DFT results

formula	symmetry	case	method	result	experimental value
lithium iron dioxide	Fd-3m	-	r²SCANh	computed least direct gap 2.49 eV; density 4.37 g/cm³; energy above competing phases 29 meV/atom	LiFeO2 (cubic, Fm-3m): density = 4.368 g/cm³ (single crystal)
TiTaCo	I4mm	(107) surface	DFT (PBEsol)	surface energy 2.67 J/m²	-